Computed values

At the HSE06 ΔSCF on r2SCAN+rVV10 geometries level, a surface N atom (bonded to 2 H and Si, and to Si of the adsorbate; donating an H bond to N; level with the adsorbate-free surface's top heavy atom; one of 2 alike) beside intact adsorbed SiCl4 on Si3N4(10-10) (β phase, NH2: 4.5 nm⁻², NH: 4.5 nm⁻²) (surface concentration Γ = 0.76 nm⁻²) (remark: its lab check passed, but had no case like this) shows a N 1s binding energy (referenced to the vacuum level of the adsorbate-free surface, calibrated to one measured line) of 403.40 eV and a N 1s CLS relative to the substrate component of 2.00 eV.